rhombohedral LiScZr2O6 (space group R3) by N12-SX (remark: doubtful) → reciprocal of the direction-averaged inverse hole effective mass 3.107 m_0
hexagonal MgZrTe2 (space group P6_3/mmc), at 0.5 GPa by TM (remark: doubtful: the gap is so narrow that the bands may be inverted) → reciprocal of the direction-averaged inverse hole effective mass 0.669 m_0
LiHfRhPb (space group F-43m) by revTPSS → reciprocal of the direction-averaged inverse hole effective mass 0.573 m_0
hexagonal InB2N3 (space group P6_3/m) by vdW-DF2 (remark: doubtful: it relaxed to a cell whose proportions differ from the given one's by over 8%) → reciprocal of the direction-averaged inverse hole effective mass 1.486 m_0
Cd3HgZn4Se8 (space group R3m), at 1.5 GPa by DFT-r2SCAN → reciprocal of the direction-averaged inverse hole effective mass 0.314 m_0
SPF3 (space group Pnma) by rev-vdW-DF2 (remark: doubtful) → reciprocal of the direction-averaged inverse hole effective mass 1.705 m_0
trigonal Ga5Al3Te3Se5 (space group P3m1), +3.6% [11-20]/[1-100] shear strain by rev-vdW-DF2 (remark: doubtful: the gap is so narrow that the bands may be inverted) → reciprocal of the direction-averaged inverse hole effective mass 0.262 m_0
monoclinic Se3Te2 (space group Cc) by MGGAC → reciprocal of the direction-averaged inverse hole effective mass 0.970 m_0
C2H12B2N2 (space group P21/c) by DFT (LDA) → reciprocal of the direction-averaged inverse hole effective mass 1.903 m_0
tetragonal Sc2VAsO8 (space group I-4), under uniaxial strain of +2% in the [001] direction by DFT (LDA) (remark: doubtful) → reciprocal of the direction-averaged inverse hole effective mass 2.528 m_0
hexagonal RbTlSc2Se4 (space group P-6m2) by DFT-PBEsol → reciprocal of the direction-averaged inverse hole effective mass 0.468 m_0, Hill shear modulus 26.93 GPa, VRH-averaged elastic modulus E 67.66 GPa, c11 78.29 GPa, c12 28.02 GPa
Cd5HgS3Te3 (space group Cm), +1.6% biaxial strain in the (001) plane by HLE17 → reciprocal of the direction-averaged inverse hole effective mass 0.356 m_0
rhombohedral Mg4Ge3Se5Te2 (space group R3m), biaxial ε_∥ = -2%, (0001) plane by DFT-r2SCAN → reciprocal of the direction-averaged inverse hole effective mass 0.841 m_0, E_strain 7.215 meV/atom, mean in-plane normal stress in the tension-positive convention -2.547 GPa
monoclinic La2ScAlO6 (space group C2/m) by DFT-r2SCAN → reciprocal of the direction-averaged inverse hole effective mass 1.485 m_0
H2Ca2O3 (space group P-3m1), +1.6% uniaxial strain along [11-20], other dimensions held by GLLB-SC (remark: doubtful) → reciprocal of the direction-averaged inverse hole effective mass 2.140 m_0
rhombohedral CTe14 (space group R-3m) by rVV10 (remark: doubtful) → reciprocal of the direction-averaged inverse hole effective mass 1.101 m_0
LiZn2AlO4 (space group I-42m) by OFR2 → reciprocal of the direction-averaged inverse hole effective mass 0.986 m_0
tetragonal Ge2Sn3ZnO6 (space group P4mm), at 2 GPa by r2SCAN+rVV10 → reciprocal of the direction-averaged inverse hole effective mass 1.197 m_0
monoclinic LiCdBr3 (space group C2/m) by r2SCAN+D3(BJ) (remark: doubtful) → reciprocal of the direction-averaged inverse hole effective mass 1.085 m_0
orthorhombic Ca2Ga2O5 (space group Ima2), biaxial ε_∥ = +1%, (001) plane by DFT-PBEsol (remark: doubtful) → reciprocal of the direction-averaged inverse hole effective mass 1.032 m_0
tetragonal AgAuZnSiS4 (space group I-4), biaxial ε_∥ = +1%, (001) plane by DFT-HSE06 (remark: doubtful) → reciprocal of the direction-averaged inverse hole effective mass 1.023 m_0
orthorhombic PbHg3S2Se2 (space group Pmm2), Amm2 atomic arrangement by mTASK → reciprocal of the direction-averaged inverse hole effective mass 1.755 m_0
orthorhombic K3NbSe2Te2 (space group Fmm2) by PBEsol+D3(BJ) → reciprocal of the direction-averaged inverse hole effective mass 0.657 m_0
triclinic C6H2B2Br2Se4 (space group P-1), using the C6H2B2Cl2Se4 cell parameters by HSE06+D3(BJ) (remark: doubtful) → reciprocal of the direction-averaged inverse hole effective mass 2.749 m_0
cubic Rb3TaTe4 (space group I-43m) by DFT-PBEsol → reciprocal of the direction-averaged inverse hole effective mass 0.782 m_0
hexagonal CrGe2 (space group P6_222) by LAK → reciprocal of the direction-averaged inverse hole effective mass 1.594 m_0
C16H28CuN2O2 (space group C2/c) by rVV10 (remark: doubtful) → reciprocal of the direction-averaged inverse hole effective mass 5.049 m_0
monoclinic BaAs2O6 (space group C2/c), under uniaxial strain of -0.75% in the [001] direction by DFT-PBEsol (remark: doubtful) → reciprocal of the direction-averaged inverse hole effective mass 1.751 m_0
monoclinic YAlCl6 (space group C2), biaxial ε_∥ = +2%, (001) plane by HSE06+D3 (remark: doubtful) → reciprocal of the direction-averaged inverse hole effective mass 2.737 m_0
rhombohedral Li7NbO6 (space group R3), biaxial ε_∥ = +2%, (11-20) plane by DFT-PBEsol → reciprocal of the direction-averaged inverse hole effective mass 1.252 m_0, E_strain 3.602 meV/atom, mean in-plane normal stress in the tension-positive convention 3.513 GPa
orthorhombic RbHg2ScTe4 (space group I222), +2.25% [010]/[100] shear strain by DFT-PBEsol → reciprocal of the direction-averaged inverse hole effective mass 1.135 m_0, E_strain 0.720 meV/atom, shear stress component 0.278 GPa
GaAl4PAs4 (space group Imm2) by DFT-r2SCAN → reciprocal of the direction-averaged inverse hole effective mass 0.282 m_0, Hill shear modulus 46.92 GPa, VRH-averaged elastic modulus E 117.4 GPa, Poisson's ratio ν_H in the Hill approximation 0.251, empirical-model Hv 7.085 GPa